When dissolved Al in HfC (Fm-3m) (rich limits set by the pure elements or spontaneous vacancies, ignoring other compounds) is calculated with PBEsol on r2SCAN geometries (remark: the same calculation in r2SCAN missed its lab check; this route is in doubt), the activation energy for Hf-vacancy-mediated diffusion at equilibrium under Hf-rich conditions, referenced to the most stable site is 11.97 eV and the activation energy for Hf-vacancy-mediated diffusion at equilibrium under C-rich conditions, referenced to the most stable site is 10.75 eV.